{"compound": "vapor-phase conversion of PtCl2(CO)2 and Al(C2H5)3 into Pt(C2H5)Cl(CO)2 and Al(C2H5)2Cl by exchange of ligands", "method": "transition-state theory with Eckart tunneling on r2SCAN-D4//ωB97X-D3(BJ)", "remark": "not checked against measurements; overstated, as the saddle lies below the reactants", "log10(k_∞/cm³ molecule⁻¹ s⁻¹) at 100 °C": -15.1, "log10(k_∞/cm³ molecule⁻¹ s⁻¹) at 200 °C": -15.4, "log10(k_∞/cm³ molecule⁻¹ s⁻¹) at 300 °C": -15.5, "log10(k_∞/cm³ molecule⁻¹ s⁻¹) at 400 °C": -15.6}